r2SCAN run on orthorhombic Al3Ca2Ge (Pmm2, orthorhombic) finished: heat of formation = -0.4 eV atom⁻¹
HSE06 run on monoclinic NbSrBa2O6 (C2/m, monoclinic) finished: calculated bandgap = 0.3 eV
r2SCAN run on triclinic Pt5Ni7 (P1, triclinic) finished: Drude plasma frequency = 4.50 eV, vF,rms = 3.61 ×10⁵ m/s, bulk resistivity × electron mean free path = 11.1 ×10⁻¹⁶ Ω m², minimum plasma frequency = 4.25 eV, plasma frequency along the direction where it is highest = 4.87 eV, ρλ product along the best axis = 9.34 ×10⁻¹⁶ Ω m²
r²SCAN+rVV10 run on orthorhombic Mg3Cs2SiAs4 (C222, orthorhombic) finished: G = 20.1 GPa, modulus of elasticity in tension = 48.9 GPa, transverse contraction ratio = 0.21, ρ = 3.96 g/cm³, bulk modulus under hydrostatic loading = 27.2 GPa, Ranganathan–Ostoja-Starzewski anisotropy index = 0.58
r2SCAN run on LaNi2Sn (Pmma) finished: cell volume per atom = 20 Å^3/atom
r2SCAN run on SrNiPdGa2 (I-4m2) finished: elastic constant C11 = 97.5 GPa, elastic constant C12 = 38.5 GPa, elastic constant C13 = 65.2 GPa, elastic constant C33 = 78.2 GPa, elastic constant C44 = 30.2 GPa, elastic constant C66 = 11.7 GPa
HSE06 run on tetragonal Tl6SCl4 (P4/mnc, tetragonal) finished: calculated smallest direct gap = 2.09 eV, calculated Eg (with SOC) = 1.89 eV, calculated spin-orbit-corrected direct band-gap energy = 1.89 eV
r2SCAN run on Cu2TeSe (R3m) finished: cell volume per atom = 22 Å^3/atom
r2SCAN run on tetragonal Al2Zr3 (P4/mbm, tetragonal) finished: mean Zr Bader volume = 19.1 Å3, mean Al Bader volume = 22.8 Å3
r2SCAN run on monoclinic strontium metaphosphate (SrP2O6) (P21, monoclinic) finished: electron effective mass m* = 0.52 m₀
r2SCAN run on tetragonal NiCeP2 (I-4m2, tetragonal) finished: electric field gradient (EFG) Vzz at nickel nuclei = 1.45 ×10²¹ V/m², electric field gradient asymmetry η at the nickel nucleus = 0.00, size of the Ni NMR quadrupolar coupling CQ = 5.69 MHz, highest Ni NQR frequency = 2.84 MHz, electric field gradient (EFG) Vzz at phosphorus nuclei = 7.79 ×10²¹ V/m², electric field gradient asymmetry η at the phosphorus nucleus = 0.20
HSE06 run on monoclinic BiP4O12 (C2/c, monoclinic) finished: calculated bandgap = 0.7 eV